According to r²SCAN, C substituting for N (next to 3 Al and 1 In) in InAl2N2P (P3m1) (12.5% C) has an a-axis lattice constant of 3.449 angstrom, a unit-cell edge length c of 8.860 angstrom, an average distance from the impurity site to the 4 nearest atoms of 2.072 angstrom and a change in cell volume per atom of -0.080 %.
According to PBE, In substituting for Sn in CdSnP2 (R3m) (1 in 7) has an a-axis lattice constant of 4.201 angstrom, a unit-cell edge length c of 20.71 angstrom, an average distance from the impurity site to the 4 nearest atoms of 2.628 angstrom and a change in cell volume per atom of -0.482 %.
At the rev-vdW-DF2 level, GeSb2Te4 (R3m) shows an a-axis lattice constant of 4.281 angstrom and a unit-cell edge length c of 41.26 angstrom.
At the PBEsol level, Pb8SSe3Te4 (C2/m) shows an a-axis lattice constant of 15.29 angstrom, a cell length b of 8.833 angstrom, a unit-cell edge length c of 7.651 angstrom and an angle between the a and c axes of the conventional cell of 109.5 deg.